Within MACE-MPA-0 (machine-learned potential), KCa2InBr6 (R3) is found to have a B_0 of 18 GPa. La3P2O (Immm) was studied in MACE-MPA-0 (machine-learned potential), where its B_0 equals 81 GPa.